Calculated properties

1. Ca2Au7Zn2 [C2/m]: r²SCAN energy of formation -0.49 eV per atom
2. Li2Cu2TiS4 [I-42m]: r²SCAN energy of formation -1.16 eV per atom
3. orthorhombic BaYAg10 [Pmmm]: r²SCAN energy of formation -0.13 eV per atom
4. Mg8Pd2Pt [C2/m]: r²SCAN energy of formation -0.49 eV per atom
5. trigonal Fr2NaCoH6 [P-3m1]: r²SCAN energy of formation -0.27 eV per atom
6. orthorhombic Zr3PdPt2ZnGa2 [Amm2]: r²SCAN energy of formation -0.94 eV per atom
7. orthorhombic ScZr2NiCu2Al3 [Amm2]: r²SCAN energy of formation -0.56 eV per atom
8. CrFeAl4 [P4/mmm]: r²SCAN energy of formation -0.19 eV per atom
9. orthorhombic Cs2NaLiSe2 [Ibam]: r2SCAN+rVV10 energy of formation -1.36 eV per atom
10. triclinic C16H17NO2 [P-1]: r2SCAN+rVV10 energy of formation -0.17 eV per atom
11. cubic UV2Al20 [Fd-3m]: r²SCAN energy of formation -0.21 eV per atom
12. monoclinic K3Sc2NpTe6 [C2/m]: r2SCAN+rVV10 energy of formation -1.46 eV per atom
13. monoclinic W2N3 [Cm]: r²SCAN energy of formation -0.56 eV per atom
14. monoclinic Ag2AlCr2S6 [C2/m]: r²SCAN energy of formation -0.76 eV per atom
15. orthorhombic BaYCuO3 [Cmcm]: r²SCAN energy of formation -2.63 eV per atom
16. orthorhombic Ga2SiF6 [Pnnm]: r²SCAN energy of formation -2.63 eV per atom
17. orthorhombic BeHBr [Cmc21]: r2SCAN+rVV10 energy of formation -0.63 eV per atom
18. RbSn4S8 [C2/m]: r2SCAN+rVV10 energy of formation -0.64 eV per atom
19. rhombohedral Sr4PaNp3N8 [R-3m]: r²SCAN energy of formation -1.44 eV per atom
20. cubic Ni3PtN [Pm-3m]: r²SCAN energy of formation -0.03 eV per atom
21. orthorhombic SrCrN3 [Cmcm]: r²SCAN energy of formation -0.71 eV per atom
22. monoclinic Zr4SnSb7 [Pm]: r²SCAN energy of formation -0.62 eV per atom
23. triclinic KHgF6 [P-1]: r²SCAN energy of formation -1.42 eV per atom
24. trigonal AgAuF6 [P312]: r²SCAN energy of formation -1.20 eV per atom